Calculated properties

At the HISS level, a P-on-Te substitution (PTe) (next to 3 Ag and 3 Sb) in Ag4GeSb3Te8 (R-3m) (1/16 substitution) shows a DOS near E_F (about ±0.4 eV) of 0.240 states/eV per atom.

According to r2SCAN+rVV10, a neutral Te self-interstitial (Te_i) in PtCo2Te4 (Fd-3m) (28-atom supercell) has a DOS near E_F (about ±0.4 eV) of 0.382 states/eV per atom.

According to MS1, In6AlGaAs6P2 (I4/mmm) has a DOS near E_F (about ±0.4 eV) of 0.464 states/eV per atom.

At the r2SCAN+rVV10 level, a neutral Sn vacancy (VSn) in Sn3La3Ca2 (P6_3/mcm) (32-atom supercell) (remark: doubtful: the average over energy may be far from the value at the Fermi level itself, and can even change the other way) shows a DOS near E_F (about ±0.4 eV) of 0.555 states/eV per atom.

According to r2SCAN meta-GGA, HgMnCu4Ge2Te8 (Amm2) has a DOS near E_F (about ±0.4 eV) of 0.120 states/eV per atom, a spin polarisation of the electronic states near the Fermi level of -2.93 %, a maximum atom-resolved spin moment of 4.347 μ_B and a Cu2HgGeTe4–Cu2MnGeTe4 mixing energy (I-42m endmembers as reference) of 0.525 meV per atom.

At the HSE06 hybrid DFT level, Ta5Mo2 (R-3m) shows a DOS near E_F (about ±0.4 eV) of 0.718 states/eV per atom, a Hill shear modulus of 81.77 GPa, an isotropic Young's modulus in the Voigt–Reuss–Hill (VRH) scheme of 218.4 GPa, a single-crystal elastic constant C11 of 325.3 GPa, a single-crystal elastic constant C12 of 179.7 GPa and a single-crystal elastic constant C13 of 152.0 GPa.

According to HSE12, a Sb-on-Ge substitution (SbGe) in ordered Ge0.125Si0.875 (R-3m) (+0.8% equibiaxial strain in (0001) ∥ cubic {111}, replacing 1 in every 4) has a DOS near E_F (about ±0.4 eV) of 0.344 states/eV per atom.

At the r2SCAN+rVV10 level, antiperovskite GaCr3N (Pm-3m) shows a DOS near E_F (about ±0.4 eV) of 0.938 states/eV per atom.

At the r2SCAN+rVV10 level, Pt2TiSe3Te3 (P3m1) shows a DOS near E_F (about ±0.4 eV) of 0.389 states/eV per atom, a spin polarisation of the electronic states near the Fermi level of 37.36 % and a maximum atom-resolved spin moment of 0.366 μ_B.

According to r2SCAN+rVV10, a Pd-on-Ni substitution (PdNi) (next to 4 Co, 2 Fe, 2 Mn and 4 Ni) in Ni4Co2FeMn (P-4m2) (1/16 substitution) has a DOS near E_F (about ±0.4 eV) of 0.658 states/eV per atom, a spin polarisation of the electronic states near the Fermi level of -51.89 %, a cell spin magnetic moment of 50.27 μ_B and a maximum atom-resolved spin moment of 3.575 μ_B.

According to vdW-DF2, a Zn-on-Si substitution (ZnSi) (9-fold site) in Rh3ScSi7 (R-3c) (1/28 substitution) has a DOS near E_F (about ±0.4 eV) of 0.155 states/eV per atom.

According to BLYP, Pd substituting for Cu in TaRhCu4 (F-43m) (25% Pd) has a DOS near E_F (about ±0.4 eV) of 0.596 states/eV per atom.

According to r2SCAN-L, BaPdN (P42/mmc) has a DOS near E_F (about ±0.4 eV) of 0.448 states/eV per atom.

According to MVS, a Li-on-Fe substitution (LiFe) in L21 AlFeCo2 (1/8 substitution) has a DOS near E_F (about ±0.4 eV) of 0.632 states/eV per atom, a spin polarisation of the electronic states near the Fermi level of -45.27 %, a cell spin magnetic moment of 38.97 μ_B and a maximum atom-resolved spin moment of 2.967 μ_B.

At the GGA-PBEsol level, a neutral Mg vacancy (VMg) (8-fold site) in Pd2LaMg10 (P-1) (26-atom supercell) (remark: doubtful: it relaxed to a cell whose proportions differ from the given one's by over 8%) shows a DOS near E_F (about ±0.4 eV) of 0.507 states/eV per atom.

According to HSE06 hybrid DFT, RhLa2CaS6 (R-3) has a DOS near E_F (about ±0.4 eV) of 0.425 states/eV per atom.

According to optPBE-vdW, Sn2GeSi (Pm) has a DOS near E_F (about ±0.4 eV) of 0.088 states/eV per atom.

At the SCAN+rVV10 level, InSrP (P4/nmm) shows a DOS near E_F (about ±0.4 eV) of 0.269 states/eV per atom.

At the r2SCAN-L level, a Pt-on-Ti substitution (PtTi) (3-fold site) in alpha-Ti3C2Si (1/24 substitution) shows a DOS near E_F (about ±0.4 eV) of 0.348 states/eV per atom.

According to r2SCAN meta-GGA, Ga2Al3O8 (C2/m) has a DOS near E_F (about ±0.4 eV) of 0.383 states/eV per atom.

According to optPBE-vdW, a neutral Zr vacancy (VZr) in WTa2ZrC4 (I-4m2) (32-atom supercell) has a DOS near E_F (about ±0.4 eV) of 0.279 states/eV per atom.

According to LDA+SOC, a Ga-on-Si substitution (GaSi) in PbPt5Si (P4/mmm) (1/4 substitution) has a DOS near E_F (about ±0.4 eV) of 0.321 states/eV per atom.

At the DFT-LDA level, a neutral Co vacancy (VCo) in CoRhSrSi2 (I-4m2) (25-atom supercell) shows a DOS near E_F (about ±0.4 eV) of 0.454 states/eV per atom.

According to HSE06 hybrid DFT, a neutral Se vacancy (Vac_Se) (next to 2 Hf and 1 V) in a sheet of V2TiHfSe8 (36-atom supercell) has a DOS near E_F (about ±0.4 eV) of 0.081 states/eV per atom, a spin polarisation of the electronic states near the Fermi level of 53.11 % and a maximum atom-resolved spin moment of 1.686 μ_B.